Calculated properties

## gas-phase dissociation Zr(GeH3)(NMe2)3⁺ → Zr(NMe2)3 + GeH3⁺
ωB97M-V//ωB97X-D3(BJ) results
remark: not checked against measurements
energy change on dissociation at 0 K: 3.44 eV